DFT results

Crystal, System, Method, Transition-state Rh–Cl bond length for the bond being broken [Å], "Rigid-slab imaginary frequency at the first-order saddle point, given as a positive number [cm⁻¹]", Bader charge on the adsorbate in the transition state (net) [e], Zero-point energy contribution to the forward activation barrier [eV]
RhCl(CO)2* → Rh(CO)2* + Cl* on Rh(111) precovered with 15.9 Zn/nm², surface cell area 1.01 nm², rev-vdW-DF2, 3.29, 24, -0.90, -0.01